## Y2Bi2O7 in P21
r²SCAN results
highest principal lattice thermal conductivity (LTC) at room temperature from an r2SCAN phonon BTE calculation: 1.15 W m-1 K-1

## HfSeS2 in P21/m, temperature: 300
r²SCAN+rVV10 results
highest principal lattice thermal conductivity (LTC) at room temperature from an r2SCAN phonon BTE calculation: 21.08 W m-1 K-1
κL (avg., isotopically pure, 300 K, r2SCAN-BTE): 10.57 W m-1 K-1
four-phonon contribution to the total scattering rate of heat-carrying phonons at room temperature (BTE, r2SCAN): 6.0 %
phonon mean free path at which the normalized cumulative κL reaches 0.5 (BTE with r2SCAN, T = 300 K): 75.2 nm
κ_lat along the a axis at room temperature from the phonon Boltzmann equation in r2SCAN: 8.62 W m-1 K-1
component of the lattice thermal conductivity tensor along b at room temperature (DFT-r2SCAN, BTE): 21.08 W m-1 K-1